Calculated properties

* CH2 adsorbed on Rh(111) precovered with 9.9 CO per nm², 1.01 nm² cell: rev-vdW-DF2 closest C(ads)–Rh(surf) contact 2.03 Å, d(C–H) in the adsorbate 1.10 Å
* CO on the Si-terminated RhSi(011) surface (MnP type, axes b < a < c) with a precoverage of 3.8 Cl per nm², 1.58 nm² cell: rev-vdW-DF2 closest C(ads)–Rh(surf) contact 1.96 Å, d(C–O) in the adsorbate 1.16 Å